Computed values

Within r²SCAN+rVV10, MgCdTeSe (R3m) is found to have a formation energy of -0.92 eV/atom.

Li2Ti3O6 (Fddd) was studied in r2SCAN, where its formation energy equals -2.99 eV/atom.

Hg3HfTe2Br6 (P-3m1) was studied in r²SCAN+rVV10, where its formation energy equals -0.91 eV/atom.

Pt3Sn2S2 (R-3m) was studied in r2SCAN, where its formation energy equals -0.38 eV/atom.

Within r²SCAN+U, HoNbO3 (Pca2_1) is found to have a formation energy of -3.44 eV/atom.

Within r²SCAN+rVV10, LuCuZn2Te4 (R3m) is found to have a formation energy of -0.67 eV/atom.

Within HSEsol, Li2CaSi4S4 (P-3m1) is found to have a formation energy of -0.98 eV/atom.

Within r²SCANh, IrTaO4 (I41md) is found to have a formation energy of -2.10 eV/atom.

LiGaSi2As4 (I-42m) was studied in HSE06, where its formation energy equals -0.27 eV/atom.

Within r2SCAN, Mg2SnGeSb4 (I-4) is found to have a formation energy of -0.17 eV/atom.

Tc3Ge (P6_3/mmc) (no spin) was studied in r2SCAN, where its formation energy equals 0.06 eV/atom.

Within r²SCAN+rVV10, Cd2GaAsS2 (P3m1) is found to have a formation energy of -0.66 eV/atom.

Within HSE06, Sb3O3(BO3) (P6_3/m) is found to have a formation energy of -1.57 eV/atom.

Within r2SCAN, TiMnFeAl (F-43m) is found to have a formation energy of -0.31 eV/atom.

tetragonal CsAuCl3 perovskite (I4/mmm) was studied in r²SCAN+rVV10, where its formation energy equals -1.32 eV/atom.

Within HSE06, Sr2Te7O16 (P3) is found to have a formation energy of -1.22 eV/atom.